Computed values

clean Mo(110), reaction AcOH → C2H3O2* + H* (by C-H scission; AcOH = acetic acid), slab cell with a surface area of 1.12 nm² by optB88-vdW//r2SCAN+rVV10 (remark: not checked against measurements) -> reaction energy (from the separated reactants to the adsorbed products, with the surface annealed) -1.83 eV